Relaxed structures from a DFT study of an As vacancy near the interface of Al2O3 on Ga-terminated GaAs(001)

They can include metastable forms and reference structures, such as a clean host or a free molecule. Learned potentials proposed many of the starting structures, and made any amorphous part.

A periodic cell (Al112As95Ga112H4O190, charge -1), relaxed in HSE06:
513
Lattice="11.3358 11.3358 0 -11.3358 11.3358 0 -0.0466 0.1965 31.2178" pbc="T T T"
O 1.747 4.09 0.231
Ga -2.662 8.701 0.157
Ga 8.679 8.699 0.158
Ga -8.761 8.83 0.228
Ga 2.574 8.834 0.229
O 1.75 15.435 0.228
Ga -11.192 11.261 0.321
Ga 0.141 11.265 0.322
Ga -3.161 14.089 0.257
Ga 8.172 14.093 0.255
Ga -5.524 16.841 0.326
Ga 5.809 16.848 0.323
Ga -6.065 11.814 0.486
Ga 5.273 11.825 0.486
Ga 2.871 2.911 0.972
Ga 2.873 14.257 0.973
As -1.518 4.3 1.387
As -1.511 15.636 1.388
As 1.262 7.161 1.469
As -4.262 7.275 1.489
As 7.08 7.271 1.487
As 1.267 18.498 1.477
As -7.231 10.063 1.704
As -1.435 10.06 1.74
As 4.11 10.071 1.7
As 9.906 10.058 1.743
As -9.982 12.675 1.921
As 1.354 12.685 1.918
As -4.364 12.806 1.873
As 6.972 12.821 1.88
As 4.38 4.445 1.956
As 4.378 15.793 1.96
Ga -2.868 5.749 2.929
Ga -2.86 17.084 2.931
Ga -0.11 2.972 2.993
Ga 2.7 5.854 3.032
Ga -5.715 8.622 3.012
Ga 5.622 8.619 3.001
Ga -0.105 14.313 3.003
Ga -0.03 8.54 3.06
Ga 2.709 17.203 3.052
Ga -0.019 19.881 3.07
Ga -2.876 11.388 3.2
Ga 8.464 11.394 3.195
Ga -8.53 11.359 3.311
Ga 2.804 11.365 3.303
Ga -5.626 14.306 3.34
Ga 5.712 14.329 3.347
As 1.333 4.358 4.44
As -1.478 7.131 4.45
As -1.471 1.565 4.517
As 4.175 7.237 4.452
As -7.157 7.25 4.483
As -4.325 9.972 4.54
As 7.015 9.974 4.529
As -1.482 12.909 4.512
As 1.344 15.703 4.456
As -1.467 18.47 4.454
As -4.194 4.463 4.597
As 1.341 9.933 4.58
As -7.114 12.851 4.629
As 4.22 12.864 4.624
As -4.184 15.772 4.574
As 1.35 21.268 4.604
Ga -0.043 0.113 5.943
Ga 2.737 2.959 5.938
Ga -0.057 5.753 5.908
Ga 5.602 5.81 5.893
Ga -5.725 5.853 5.949
Ga -2.881 8.545 5.923
Ga 8.464 8.556 5.916
Ga -0.058 11.446 5.914
Ga -0.045 17.1 5.925
Ga -2.85 2.956 5.981
Ga -8.512 8.607 6.023
Ga 2.801 8.581 5.977
Ga -5.678 11.433 6.017
Ga 5.641 11.423 5.991
Ga -2.857 14.286 6.001
Ga 2.755 14.308 5.953
As 4.196 4.371 7.304
As 1.366 7.157 7.35
As 7.02 7.191 7.346
As -1.46 9.998 7.308
As 9.879 10.003 7.337
As 4.202 15.73 7.349
As 1.383 1.505 7.385
As -1.444 4.354 7.381
As -4.32 7.243 7.43
As -7.114 10.047 7.434
As 4.201 10.014 7.383
As -4.276 12.873 7.406
As 1.355 12.853 7.353
As 7.053 12.869 7.377
As -1.434 15.698 7.383
As 1.375 18.51 7.376
Ga -0.05 2.916 8.785
Ga -2.898 5.752 8.781
Ga 2.796 5.756 8.756
Ga -0.044 8.6 8.76
Ga 5.621 8.601 8.791
Ga -2.822 11.41 8.772
Ga 2.772 11.429 8.786
Ga 8.477 11.425 8.763
Ga -5.803 14.265 8.794
Ga -0.049 14.262 8.799
Ga 5.603 14.287 8.778
Ga -2.892 17.107 8.766
Ga 2.81 17.139 8.81
Ga -0.015 19.959 8.803
Ga -5.685 8.717 8.921
Ga -8.463 11.513 8.885
As -4.329 15.698 10.147
As 1.399 4.319 10.155
As -7.125 7.237 10.249
As -1.455 7.157 10.165
As 4.18 7.196 10.198
As -9.919 10.036 10.241
As 1.362 10.007 10.218
As 7.055 10.027 10.176
As -1.463 12.841 10.203
As 4.196 12.848 10.188
As 9.874 12.821 10.213
As 1.38 15.689 10.169
As 7.022 15.682 10.224
As -1.476 18.529 10.178
As -4.205 10.147 10.328
As -6.93 12.755 10.345
Ga -0.017 5.738 11.54
Ga -8.537 14.16 11.49
Ga -5.705 5.813 11.647
Ga 5.648 5.803 11.58
Ga -2.833 8.583 11.597
Ga 8.45 8.608 11.606
Ga -0.063 11.423 11.645
Ga 5.64 11.43 11.592
Ga -3.254 13.965 11.557
Ga 8.413 14.203 11.626
Ga 2.747 14.252 11.587
Ga -0.087 17.059 11.574
Ga -0.024 0.096 11.656
Ga 2.779 8.594 11.666
Ga -8.449 8.705 11.737
Ga -4.691 11.803 12.225
As -1.584 15.514 12.824
As -1.435 4.312 12.928
As 4.12 4.363 12.881
As 1.337 7.118 13.04
As 6.989 7.259 13.038
As 4.25 10.042 13.037
As -6.836 10.216 13.005
As 4.146 15.691 12.958
As 1.346 18.478 13.026
As 1.404 1.533 13.051
As -4.335 7.283 13.065
As -1.419 9.935 13.064
As 6.994 12.801 13.103
As 1.358 12.865 13.054
As -1.446 21.312 13.05
Ga -2.852 5.764 14.245
Ga -2.842 17.06 14.18
Ga -3.178 11.182 14.286
Ga -0.048 2.971 14.427
Ga 2.773 5.714 14.442
Ga -8.413 11.448 14.381
Ga 2.869 11.499 14.438
Ga -0.168 14.282 14.399
Ga 5.476 14.284 14.405
Ga 2.736 17.022 14.447
Ga -0.013 8.566 14.507
Ga 8.441 11.316 14.484
Ga -0.019 19.904 14.486
Ga -5.833 8.642 14.616
Ga 5.552 8.621 14.577
Ga -6.165 14.577 14.677
As -4.348 4.432 15.584
As -1.6 12.704 15.649
As -4.316 15.761 15.598
As -1.5 7.036 15.842
As -9.737 9.948 15.77
As 1.575 9.957 15.791
As 9.881 12.821 15.796
As -1.516 18.357 15.801
As 4.005 7.212 15.882
As 1.284 15.615 15.921
As 3.985 18.497 15.899
As 1.36 4.31 15.957
As -7.263 12.927 16.046
As 4.095 12.988 15.997
As -4.247 9.88 16.137
As 7.086 9.959 16.076
Ga 0.138 11.509 16.936
Ga -3.106 14.132 16.876
Ga 8.222 14.215 16.892
Ga -11.103 11.511 16.965
Ga 5.611 5.842 17.05
Ga 5.601 17.119 17.059
Ga -5.498 11.68 17.241
Ga 5.804 11.737 17.219
Ga 0.158 5.973 17.331
Ga 0.138 17.298 17.311
Ga -3.135 19.358 17.325
Ga -3.15 7.983 17.376
Ga 2.345 2.722 17.628
Ga 2.32 14.056 17.586
Ga 2.629 8.6 17.691
Ga 2.647 19.878 17.663
O 0.902 7.673 17.922
O -4.364 13.09 17.903
O 6.996 13.105 17.895
O 0.892 18.998 17.898
O -4.685 7.095 17.987
O 6.658 7.17 17.956
H -6.319 16.101 18.04
H 4.999 16.033 18.053
O -10.06 12.564 18.198
O 1.216 12.569 18.152
O -0.195 10.392 18.421
O -2.623 14.967 18.434
O -0.172 21.736 18.425
O -2.623 3.672 18.462
O -7.032 8.376 18.655
O 4.298 8.394 18.653
O -6.555 11.203 18.697
O 4.796 11.218 18.693
Al -0.248 8.689 18.815
O -1.916 19.346 18.847
Al -0.233 20.03 18.8
O -0.078 5.066 18.928
O -1.912 7.973 18.884
O -0.106 16.411 18.918
O 2.816 3.877 19.02
O 2.778 15.211 18.997
O -9.031 9.969 19.224
O 2.309 9.995 19.21
Al 5.808 7.627 19.544
Al 1.092 11.294 19.522
Al -3.803 13.767 19.498
Al 7.547 13.77 19.5
Al -5.536 7.598 19.551
Al -10.225 11.278 19.554
Al -1.31 3.87 19.688
Al -1.329 15.203 19.676
Al -7.336 9.732 19.789
Al 4.007 9.755 19.79
Al 1.374 4.749 20.133
Al -6.129 12.098 20.108
Al 5.211 12.12 20.104
O -4.964 15.115 20.074
O 6.391 15.108 20.082
Al -6.96 15.362 20.088
Al 4.364 15.382 20.054
Al 1.357 16.079 20.11
O 4.929 6.064 20.232
O 4.907 17.376 20.221
O -2.209 2.307 20.331
O 1.885 6.587 20.296
O -4.422 12.071 20.326
O 6.919 12.085 20.327
O -2.236 13.654 20.345
O 0.311 14.499 20.348
O 1.87 17.921 20.283
O 0.336 3.166 20.365
O -4.008 6.904 20.428
O -3.999 18.253 20.398
O -5.273 9.29 20.461
O 6.062 9.304 20.456
Al -2.466 7.677 20.596
O -0.017 8.596 20.592
Al -2.457 19.027 20.566
O -0.035 19.92 20.581
O -6.986 13.545 20.688
O 4.344 13.564 20.671
Al -4.11 5.189 20.812
O -0.454 11.283 20.767
O 10.894 11.273 20.777
O -2.315 16.256 20.846
Al -4.132 16.544 20.803
O -2.293 4.916 20.864
Al 3.47 6.691 21.045
O -9.485 12.212 21.007
O 1.845 12.225 20.977
Al 3.454 18.01 21.04
O -2.602 9.361 21.115
O 8.731 9.368 21.103
O -7.512 8.425 21.167
O 3.822 8.445 21.166
Al -4.01 10.489 21.212
Al 7.327 10.5 21.209
O -7.063 10.998 21.187
O 4.273 11.019 21.179
O 3.094 4.648 21.285
O 3.075 15.982 21.269
Al 0.576 7.074 21.412
Al -1.613 12.458 21.357
Al 9.736 12.453 21.359
Al 0.564 18.4 21.403
Al -0.935 9.798 21.585
O 0.286 16.626 21.639
Al -0.939 21.126 21.585
Al 0.896 2.198 21.676
O 0.303 5.296 21.654
Al 0.884 13.537 21.657
Al -7.948 12.5 21.816
Al 3.377 12.522 21.802
O -1.46 18.474 22.045
O -1.449 7.138 22.057
Al -6.314 9.258 22.238
Al 5.022 9.268 22.241
O -2.775 11.568 22.233
O 8.565 11.571 22.233
Al -1.346 5.265 22.393
Al -1.363 16.601 22.379
O -4.582 5.197 22.53
O -4.59 16.54 22.524
O -0.569 1.833 22.628
O -0.575 13.172 22.621
O 2.157 2.739 22.824
O 6.469 10.324 22.848
O 2.152 14.069 22.806
O 3.546 6.554 22.918
O -4.867 10.316 22.852
O 3.541 17.876 22.913
Al 2.981 4.474 23.039
O 1.052 7.683 23.019
O -5.301 7.865 23.043
O 6.035 7.872 23.041
Al 2.981 15.807 23.024
O 1.047 19.013 23.008
O -2.315 3.853 23.317
Al -5.949 6.178 23.325
Al 5.386 6.186 23.331
O -0.588 9.687 23.32
O -4.667 13.446 23.269
O 6.674 13.441 23.27
O -2.323 15.19 23.306
O -0.589 21.017 23.321
O 3.978 12.193 23.446
O -7.352 12.184 23.456
Al -4.113 15.131 23.508
Al 7.23 15.126 23.512
O -7.615 9.397 23.597
O 3.724 9.406 23.599
O -6.708 15.712 23.629
O 4.627 15.704 23.619
Al -0.685 7.621 23.825
Al 2.648 7.922 23.79
Al -3.679 11.678 23.76
Al 7.657 11.682 23.759
Al -0.69 18.955 23.818
Al 2.645 19.248 23.78
Al -1.497 2.454 24.002
O -0.703 5.825 24.026
Al -1.503 13.794 23.994
O -0.712 17.16 24.014
Al -4.207 8.864 24.089
Al 7.13 8.865 24.09
O -9.848 12.014 24.274
O 1.486 12.016 24.27
Al 5.33 12.949 24.272
Al -6.004 12.95 24.278
Al 3.078 10.896 24.444
Al 0.377 10.661 24.469
Al -8.257 10.887 24.45
O 2.025 15.767 24.547
Al 0.377 21.995 24.467
Al 1.533 2.565 24.609
O 2.023 4.437 24.559
O -3.095 10.187 24.577
O 8.241 10.189 24.574
Al 1.529 13.901 24.599
O -2.561 7.811 24.686
O -2.565 19.147 24.684
O -2.578 12.729 24.837
O 8.759 12.728 24.841
O -0.184 14.42 24.948
O -0.18 3.082 24.957
O 1.764 9.687 25.006
O 1.761 21.02 25.006
O -6.033 6.278 25.078
O 5.306 6.284 25.084
O -4.916 11.831 25.211
O 6.419 11.832 25.211
O -4.517 15.548 25.158
O 6.817 15.543 25.159
Al -0.465 4.802 25.394
Al -6.325 15.79 25.414
Al 5.008 15.786 25.405
Al -0.469 16.14 25.385
O 2.322 7.184 25.468
Al -1.855 9.379 25.503
O -6.66 13.981 25.517
O 4.675 13.979 25.513
O 2.319 18.514 25.459
Al -1.855 20.714 25.499
O -0.314 8.175 25.565
O -5.225 8.953 25.625
O 6.112 8.956 25.627
O -0.317 19.504 25.562
O -0.727 10.774 25.823
O -0.728 22.107 25.821
O -7.348 11.39 25.928
O 3.986 11.395 25.923
Al 2.242 5.461 26.012
Al 2.243 16.791 26.002
Al 1.334 8.467 26.224
Al 1.333 19.795 26.219
O -1.943 5.129 26.327
Al -5.481 7.329 26.337
Al 5.858 7.333 26.344
O -1.943 16.467 26.323
O 2.023 2.293 26.369
Al -5.687 10.523 26.371
Al 5.646 10.526 26.369
Al -3.544 12.483 26.415
Al 7.79 12.484 26.417
O 2.02 13.63 26.363
Al -2.374 7.097 26.499
Al -2.371 18.433 26.497
O 3.753 4.871 26.639
Al -7.637 13.057 26.596
Al 3.696 13.06 26.593
O 3.752 16.202 26.633
Al -3.73 4.568 26.715
O 0.624 5.23 26.73
Al -3.727 15.906 26.714
O 0.624 16.564 26.72
O -3.995 6.503 26.816
O -3.992 17.841 26.82
O -3.417 14.113 27.034
O 7.919 14.113 27.037
O -2.456 8.907 27.097
O -2.453 20.243 27.096
O -6.723 7.238 27.578
O 4.615 7.242 27.585
Al -0.8 11.082 27.552
Al 10.534 11.08 27.55
O -4.651 11.489 27.606
O 6.682 11.491 27.608
O 2.086 9.023 27.744
O 2.085 20.352 27.741
Al 0.858 2.294 27.769
O -6.509 9.841 27.844
O 4.825 9.847 27.843
O -2.26 12.02 27.794
O 9.074 12.017 27.796
Al 0.858 13.633 27.766
O -5.294 15.867 27.784
O 6.042 15.866 27.787
O -0.664 3.16 27.985
O -1.388 6.914 27.988
O -10.644 11.888 28.017
O 0.694 11.891 28.018
O -0.664 14.497 27.983
O -1.385 18.249 27.986
Al -0.934 5.173 28.086
Al -0.933 16.508 28.083
O -6.988 13.01 28.209
O 4.346 13.013 28.206
Al 4.502 16.878 28.249
Al 4.501 5.545 28.255
Al -2.324 2.655 28.421
Al -7.595 8.541 28.381
Al 3.741 8.546 28.384
Al -2.324 13.989 28.418
O -0.325 9.697 28.507
O -0.324 21.031 28.505
O -2.721 4.515 28.723
O -2.721 15.85 28.718
Al -1.674 8.544 28.761
Al -6.507 11.315 28.768
Al 4.833 11.321 28.768
Al -1.672 19.878 28.76
Al -9.913 10.351 28.911
Al 1.424 10.356 28.914
O 1.862 2.837 29.106
O 3.019 5.39 29.091
O 1.862 14.175 29.104
O 3.02 16.727 29.086
Al -3.641 11.457 29.211
Al 7.697 11.457 29.212
Al -4.394 4.861 29.276
O -8.316 11.294 29.277
O 3.023 11.299 29.281
Al -4.393 16.195 29.275
Al -8.201 13.052 29.525
Al 3.136 13.058 29.525
O 0.094 5.34 29.574
O 0.095 16.676 29.571
O -5.662 6.026 29.725
O 5.674 6.021 29.728
O -2.909 9.846 29.71
O 8.428 9.846 29.711
Al 1.711 4.577 29.778
Al 1.713 15.915 29.774
O -3.041 13.188 29.87
O 8.295 13.188 29.872
O -7.83 8.49 30.055
O 3.506 8.494 30.058
O -5.325 11.455 30.075
O 6.013 11.462 30.077
H -0.551 0.975 30.407
H -0.554 12.313 30.407
O -1.55 7.725 30.46
O -1.545 19.061 30.46
O 1.179 10.156 30.697
O 1.179 21.486 30.695
O -4.412 15.572 30.912
O 6.916 15.574 30.912
O -7.397 13.307 31.044
O 3.942 13.318 31.043
Ga -0.473 6.26 31.133
Ga -0.468 17.594 31.134
